Computed values

At the rev-vdW-DF2//r²SCAN+rVV10 level, the etch step *Zr + *OH + HCl(g) + H2O(g) → *Zr-Cl + H2O(g) + H2O(g) (HCl turning OH into H2O, with H2O as the proton's relay) on hydroxylated monoclinic ZrO2(-111), with 4.5 bridging OH per nm² (1.33 nm² cell) (remark: not checked against measurements; a better way to the gas may need less) shows an energy to desorb both gaseous products of 2.12 eV. At the RPBE//r²SCAN+rVV10 level, the etch step *Al + *NH2 + HF(g) + NH3(g) → *Al-F + NH3(g) + NH3(g) (HF turning NH2 into NH3, with NH3 as the proton's relay) on (0001) surface of AlN with 3/4 of the first-layer aluminum atoms bonded to NH2 and 1/4 to NH3 (1.00 nm² cell) (remark: not checked against measurements; includes a rearrangement after desorption; the polar slab has an unscreened field) shows a ΔE_des for removal of both gas-phase products of -3.33 eV. According to ωB97M-V//r²SCAN+rVV10, the etch step (*O)3Si(OH) + HF(g) + MeOH(g) → (*O)3SiF + CH3OH(g) + H2O(g) (HF replacing OH, with MeOH as the proton's relay) on amorphous SiO2 with a surface OH concentration of 4.1 × 10¹⁴ cm⁻² (at a site where one Si atom starts bonded to O at 1.59, O at 1.61, O at 1.64, O at 1.65 Å, 1.45 nm² cell) (remark: not checked against measurements; a better way to the gas may need less; one patch of a glass that a learned potential made; one site of one small amorphous model; the surface is metastable, as it has a lower form) has an energy to desorb both gaseous products of 0.81 eV. At the HSE06-D3(BJ)//r²SCAN+rVV10 level, the etch step *Hf + *NH2 + HCl(g) + H2O(g) → *Hf-Cl + H2O(g) + NH3(g) (HCl turning NH2 into NH3, with H2O as the proton's relay) on aminated monoclinic HfO2 (001), bearing 3.8 bridging NH2 per nm² and 3.8 bridging OH per nm² (1.06 nm² cell) (remark: not checked against measurements; a better way to the gas may need less; the surface is metastable, as it has a lower form) shows an energy to desorb both gaseous products of 1.55 eV.